Calculated properties

At the PBEsol level, the (110) face of Cr2CoGe [F-43m] (6.0 Å thick) (remark: doubtful: the result may have an error that comes from the set-up or the analysis) shows a total magnetic moment per atom of 0.10 Bohr magnetons per atom.

According to HSE06, Sc5CuSe5S3 [Cm] has a formation enthalpy of -1.81 eV atom⁻¹.

At the EV93 level, MgVO3 [Cmcm] shows a maximum local spin moment of 1.014 Bohr magnetons.

According to r2SCAN, the (010) face of MnFe2Ni3 [Amm2] (5.2 Å thick) (remark: doubtful) has a near-EF spin polarization of -75.28 %.